{"compound": "HfAg2Au", "space_group": "I4/mmm, tetragonal", "system": "using the TiAg2Au cell parameters", "method": "PBEsol+SOC", "density of states within about 0.2 eV of the Fermi level [states/eV per atom]": 0.505}
{"compound": "Sr2MnO2Cl2", "space_group": "I4/mmm, tetragonal", "system": "+1.6% [001] uniaxial strain", "method": "MS1", "density of states within about 0.2 eV of the Fermi level [states/eV per atom]": 0.131, "spin polarisation near the Fermi level [%]": -78.84, "largest spin moment on one atom [μB]": 4.473}
{"compound": "Ca2LaGaN", "space_group": "P4/mmm, tetragonal", "method": "r2SCAN meta-GGA", "density of states within about 0.2 eV of the Fermi level [states/eV per atom]": 0.972, "Drude plasma energy (mean over directions) [eV]": 3.010, "Drude plasma energy (in the basal plane) [eV]": 3.138, "Drude plasma energy (along c) [eV]": 2.737, "resistivity times mean free path, ρλ (mean over directions) [10⁻¹⁶ Ω m²]": 17.61, "resistivity times mean free path, ρλ (in the basal plane) [10⁻¹⁶ Ω m²]": 17.64}
{"compound": "Cu2Al3", "space_group": "P-3m1", "system": "+3.6% shear strain between [11-20] and [0001]", "method": "r²SCAN+D3(BJ)", "density of states within about 0.2 eV of the Fermi level [states/eV per atom]": 0.223}